Calculated properties

## non-crystalline Ga2O3, Ga atom (bonded to 4 O; 3.86 Å from the defect) at interstitial H (charge -1; as a hydroxyl; nearest metals Ga at 2.5 Å, Ga at 2.5 Å, Ga at 2.7 Å, Ga at 2.9 Å and Ga at 3.1 Å)
HSE06 on r2SCAN geometries results
remark: such values missed their lab check; a learned potential made the glass; metals trap two of the electrons; the sign means little, as η is near 1
quadrupole coupling C_Q of ⁷¹Ga: -16.3 MHz

## amorphous oxide of In and Ga in the atomic ratio 1:5, Ga atom (bonded to 4 O at 1.79 to 1.91 Å) (the higher in coupling of 2 such), no defects, quench #3
r2SCAN with semicore states results
remark: such values missed their lab check; a learned potential made the glass
quadrupole coupling C_Q of ⁷¹Ga: 19.6 MHz